Compound	Symmetry	Case	Theory	Remark	Result
molybdenum telluride (MoTe)	P6₃/m	(31-40) slab	r2SCAN+rVV10	-	workfunction 5.1 eV
CsF₆Sb	R-3	-	r2SCAN+rVV10	-	bulk elastic modulus 19 GPa
Ba4Hf3O10	I4/mmm	-	r2SCAN	-	calculated E_g^dir 4.27 eV
InMo4O6	P4/mbm	-	r2SCAN	-	magnetic moment per atom 0.0 μB per atom
CrFeO₈P₂	P2₁/m	-	r2SCAN+U	-	G 61 GPa; elastic modulus (E) 145 GPa
AgMoO2(AsO4)	Pnma	(012) surface	r2SCAN	perhaps lowered by a distortion	surface energy 0.5 J/m2
Ag2HgSiSeS3	Cm	-	r2SCAN+rVV10	-	density ρ 5.68 g/cm^3; decomposition energy (negative if stable) 35 meV per atom; E_coh 3.35 eV per atom
Hg2CdI6	C2/c	-	r2SCAN+rVV10	-	density ρ 5.83 g/cm^3; decomposition energy (negative if stable) 30 meV per atom; E_coh 1.71 eV per atom
GeHgSb₂(211)	I-42d	-	r2SCAN+rVV10	-	surface energy 0.5 J/m2
palladium tin arsenide (Pd₂SnAs)	P2₁/c	neutral Sn vacancy defect, Sn-rich regime	r2SCAN	-	formation energy E_f 1.3 eV
Co-Ti-Ga compound Co₂TiGa	Fm-3m	(110) slab	r2SCAN	-	E_ad of H using r²SCAN -0.95 eV; DFT-r2SCAN NH₂ adsorption energy -0.97 eV; ΔE(H*) − ΔE(NH₂*) computed with r2SCAN 0.02 eV
lanthanum bismuth oxide (La₃Bi₃O₁₁)	Pn-3	-	HSE06	-	calculated band gap 0.0 eV
Ca₂₃Ge₄O₃₂V	Cmmm	-	HSE06	the magnetic order is undecided	magnetic moment per atom 0.1 μB per atom
Hg₂O₄Si	Fddd	-	r2SCAN+D4	-	calculated band gap 1.9 eV
Sc-Ni-Ir compound Sc₃Ni₂Ir	P4/mmm	(001) slab, treated as non-magnetic	r2SCAN+rVV10	-	surface energy 2.2 J/m2
vanadium silicide (V₃Si₂)	P4/mbm	(100) slab	PBEsol	-	workfunction 4.1 eV
GeLi₂S₃	Cmc2₁	-	r2SCAN	-	calculated band gap 2.7 eV
anti-Ruddlesden–Popper As₂Ba₄O	-	-	HSE06	-	calculated E_g^dir 1.23 eV
post-perovskite CaO₃Sn(131)	-	-	r2SCAN	-	surface energy 1.3 J/m2
Hg₂Mo₂O₉Te	P2₁/c	-	r2SCAN+rVV10	-	G 24 GPa; elastic modulus (E) 62 GPa
bismuth cobalt iron oxide (Bi₂CoFeO₆)	P4mm	-	r2SCAN	-	density ρ 7.96 g/cm^3; decomposition energy (negative if stable) 34 meV per atom; E_coh 4.46 eV per atom
NbO	Pm-3m	-	r2SCAN	-	bulk elastic modulus 260 GPa
titanium aluminum carbide (Ti₃AlC₄)	Pm-3m	-	r2SCAN	-	G 155 GPa; elastic modulus (E) 384 GPa
bismuth cadmium oxide (Bi₂CdO₄)	P2/c	-	r2SCAN	-	E_f -1.2 eV per atom
lanthanum tin oxide (LaSnO)	Cmcm	(130) slab	r2SCAN	-	surface energy 0.5 J/m2
Br₅Rb₂Sb(111)	Pnma	-	r2SCAN+rVV10	-	surface energy 0.2 J/m2
B₃InO₆	R3	-	r2SCAN	-	average volume per atom 8 Å³ per atom
Bi₂O₇Si₂	C2/m	-	HSE06, on the structure from r2SCAN	-	optical dielectric constant ε_∞ calculated with HSE06 3.82
beryllium zinc tin arsenide (BeZnSn₂As₄)	I-4	Li incorporated on the Zn sublattice	a hydrogen-like model (on r2SCAN's band mass)	a hydrogen-like estimate	acceptor ionisation energy (E_A − E_V) 0.03 eV; trap depth of the deepest defect level, relative to the nearest band edge 0.03 eV
zinc-blende BeTe	-	-	HSE06	-	average volume per atom 22 Å³ per atom
Cu-Be compound Cu₇Be	P4/mmm	-	r2SCAN	-	E_f 0.0 eV per atom
Sm-Cu-In compound SmCu₆In₆	Immm	(101) slab	r2SCAN	-	surface energy 1.0 J/m2